formula & space group & functional & DOS at E$_F$ [per eV per atom] \\
\hline
intermetallic BaCo$_2$Sn$_2$ & C2/c & DFT (r2SCAN) & 0.45 \\
manganese rhodium nitride (Mn$_2$RhN) & R3m & DFT (r2SCAN) & 0.48 \\
intermetallic Ba$_3$Ag$_2$Au$_3$ & Cmcm & DFT (r2SCAN) & 0.41 \\
Am$_4$Se$_7$S & P1 & DFT (r2SCAN) & 0.98 \\
intermetallic Y$_2$RhPtIn$_4$ & Amm2 & DFT (r2SCAN) & 0.52 \\
intermetallic Zr$_6$IrIn & R-3 & DFT (r2SCAN) & 1.02 \\
intermetallic Ca$_2$AgZn & Amm2 & DFT (r2SCAN) & 0.63 \\
CaLa2Ni4Al2 & C2/m & DFT (r2SCAN) & 0.58 \\
intermetallic La$_2$GaBi & Cmcm & r2SCAN+rVV10 & 0.44 \\
intermetallic TiAg$_3$ & P4/nmm & DFT (r2SCAN) & 0.32 \\
Ba2Cu4Zn5 & C2/m & DFT (r2SCAN) & 0.43 \\
intermetallic Sc$_2$Mn$_2$Ni$_{15}$ & R-3m & DFT (r2SCAN) & 0.87 \\
intermetallic Mg$_6$RhZn & I4/mmm & DFT (r2SCAN) & 0.30 \\
intermetallic LaZrPd$_2$ & P4/mmm & DFT (r2SCAN) & 0.84 \\
intermetallic CaSc$_2$In$_2$ & P4/mbm & DFT (r2SCAN) & 0.54 \\
strontium calcium gallium germanide (SrCaGaGe) & Amm2 & DFT (r2SCAN) & 0.28 \\
YScGa & Pnma & DFT (r2SCAN) & 0.57 \\
Cu$_3$GeSe$_3$S & Cm & DFT (r2SCAN) & 0.55 \\
rubidium cerium zirconium sulfide (Rb$_3$Ce$_2$ZrS$_6$) & C2/m & r2SCAN+rVV10 & 0.28 \\
intermetallic YNb$_2$Ru$_2$ & I4/mmm & DFT (r2SCAN) & 0.61 \\
HfTaNi4 & Imma & DFT (r2SCAN) & 0.41 \\
BiMn2GaS6 & P21/m & DFT (r2SCAN) & 0.30 \\
Ti$_4$GeAs$_7$ & Pm & DFT (r2SCAN) & 0.25 \\
strontium copper antimonide (SrCuSb) & I4$_1$md & r2SCAN+rVV10 & 0.17 \\
Pt5In & Cmmm & DFT (r2SCAN) & 0.97 \\
intermetallic ScRuGa & P-62m & DFT (r2SCAN) & 0.49 \\
americium platinum boride (AmPt$_6$B$_2$) & P6/mmm & DFT (r2SCAN) & 0.57 \\
intermetallic ScNi$_2$Zn & I4/mmm & DFT (r2SCAN) & 0.69 \\
hafnium copper nitride (Hf$_4$CuN$_2$) & Cmcm & DFT (r2SCAN) & 0.36 \\
intermetallic Y$_3$ZrIn$_4$ & P4/mmm & DFT (r2SCAN) & 0.45 \\
calcium manganese palladium germanide (Ca$_2$MnPd$_4$Ge$_3$) & P-4m2 & DFT (r2SCAN) & 0.48 \\
Ta5GaGe2 & I4/mcm & DFT (r2SCAN) & 0.63 \\